DFT results

## SrCaCuSi3 in Fmmm
r²SCAN results
field gradient Vzz (Sr): 1.03 ×10²¹ V/m²
field gradient's asymmetry (Sr): 0.72
quadrupole coupling size (Sr): 7.58 MHz
highest NQR line (Sr): 1.21 MHz
field gradient Vzz (Ca): -0.35 ×10²¹ V/m²
field gradient's asymmetry (Ca): 0.25

## LaScSi4 in Pbam
r²SCAN results
field gradient Vzz (La): 2.04 ×10²¹ V/m²
field gradient's asymmetry (La): 0.84
quadrupole coupling size (La): 10.2 MHz
highest NQR line (La): 2.01 MHz
field gradient Vzz (Sc): -0.41 ×10²¹ V/m²
field gradient's asymmetry (Sc): 0.05

## LaRhSi2 in Cmcm
r²SCAN results
field gradient Vzz (La): 3.85 ×10²¹ V/m²
field gradient's asymmetry (La): 0.50
quadrupole coupling size (La): 19.2 MHz
highest NQR line (La): 4.00 MHz
field gradient Vzz (Rh): -1.93 ×10²¹ V/m²
field gradient's asymmetry (Rh): 0.84

## Sc3MnRh4 in R-3m
r²SCAN results
field gradient Vzz (Mn): -0.26 ×10²¹ V/m²
field gradient's asymmetry (Mn): 0.00
quadrupole coupling size (Mn): 2.10 MHz
highest NQR line (Mn): 0.629 MHz

## K2CAsPO7 in P2_1/m
r²SCAN results
field gradient Vzz (K): 1.69 ×10²¹ V/m²
field gradient's asymmetry (K): 0.66
quadrupole coupling size (K): 2.47 MHz
highest NQR line (K): 1.32 MHz
field gradient Vzz (C): -2.78 ×10²¹ V/m²
field gradient's asymmetry (C): 0.79

## SrRhSb in Pnma
r²SCAN results
field gradient Vzz (Sr): 2.52 ×10²¹ V/m²
field gradient's asymmetry (Sr): 0.38
quadrupole coupling size (Sr): 18.6 MHz
highest NQR line (Sr): 3.06 MHz
field gradient Vzz (Rh): 6.22 ×10²¹ V/m²
field gradient's asymmetry (Rh): 0.21

## Ca3Ni7B2 in R-3m
r²SCAN results
field gradient Vzz (B): -0.39 ×10²¹ V/m²
field gradient's asymmetry (B): 0.00
quadrupole coupling size (B): 0.386 MHz
highest NQR line (B): 0.193 MHz

## Ca3Rh2P2 in Pbcm
r²SCAN results
field gradient Vzz (Rh): 14.7 ×10²¹ V/m²
field gradient's asymmetry (Rh): 0.33

## ZrFeZn2 in Cmcm
r²SCAN results
field gradient Vzz (Zr): 1.28 ×10²¹ V/m²
field gradient's asymmetry (Zr): 0.85
quadrupole coupling size (Zr): 5.45 MHz
highest NQR line (Zr): 1.48 MHz
field gradient Vzz (Fe): 3.41 ×10²¹ V/m²
field gradient's asymmetry (Fe): 0.74

## Hf4Ti3 in P6_3/m
r²SCAN results
field gradient Vzz (Ti): 0.83 ×10²¹ V/m²
field gradient's asymmetry (Ti): 0.91
quadrupole coupling size (Ti): 4.95 MHz
highest NQR line (Ti): 0.965 MHz

## BaMg6In6 in Immm
r²SCAN results
field gradient Vzz (Ba): -2.57 ×10²¹ V/m²
field gradient's asymmetry (Ba): 0.43
quadrupole coupling size (Ba): 14.7 MHz
highest NQR line (Ba): 7.57 MHz

## LaYSbO2 in I4mm
r²SCAN results
field gradient Vzz (Sb): -36.2 ×10²¹ V/m²
field gradient's asymmetry (Sb): 0.00
quadrupole coupling size (Sb): 476 MHz
highest NQR line (Sb): 143 MHz
field gradient Vzz (O): -1.28 ×10²¹ V/m²
field gradient's asymmetry (O): 0.41